First-principles data

## CdZn5S4TeSe in Cm
PBEsol results
mixing energy relative to CdZn5S4Te2 and CdZn5S4Se2 in the Cm structure: -1.841 meV atom⁻¹